Compound	Symmetry	System	Functional	Electron work function [eV]
Ag5Mg4Zr (110)	P4/mmm, #123	4.5 Å thick film	mBEEF	3.78